First-principles data

rutile titanium(IV) oxide in P4_2/mnm, tetragonal, H(i)–H(i) pair, charge 0, spin 1, about C1 symmetry, nucleus: Ti with 6 O at 1.99 to 2.04 Å, 5.46 Å from the atom with the most spin by DD-PBE0 on HSE06 geometries (remark: not checked against measurements) → quadrupole coupling eQVzz/h of ⁴⁷Ti 21.1 MHz